DFT results

1. hydroxylated hexagonal La2O3(0001), with 10.0 OH per nm², tetrakis(dimethylamido)hafnium adsorbed, 1.20 nm² cell, gas at 10 Pa: transition-state theory on ωB97M-V//r²SCAN+rVV10 (remark: not checked against measurements; includes a rearrangement of the surface; the slab has a lower form; the surface has many forms, and lower ones may exist) lg θ_eq for molecular adsorption at 250 °C, with no reactions considered -0.9
2. amorphous SiO2 surface bearing 4.1 OH groups per nm², reaction O-H* + Mo(MeCp)(CO)2(NO) → O-Mo(CO)2(NO)* + MeCpH (Mo(MeCp)(CO)2(NO) = dicarbonyl(methylcyclopentadienyl)(nitrosyl)molybdenum) at a full inhibitor layer of bis(dimethylamino)dimethylsilane (bound by SiMe2(NMe2)2 + H* → SiC4H12N* + C2H7N; 2.1 per nm²), slab cell with a surface area of 1.45 nm²: ωB97M-V//r²SCAN+rVV10 (remark: not checked against measurements; one patch of a glass that a learned potential made; the slab has a lower form) reaction energy to the adsorbed products, relative to the separated reactants -0.07 eV, net reaction energy with reactants and products at infinite separation 0.70 eV